Computed values

interstitial O2 in an amorphous In–Ga–Zn oxide with atomic ratio In:Ga:Zn = 1:4:1 by HSE06 (remark: a learned potential made the glass; not checked against measurements; it may sooner change its charge at most sites; a lower hop is often missed; one hop doesn't show how mobile it is) => σ(min. single-hop Ea) over void-adjacent sites (O2 migration, q = 0) 0.82 eV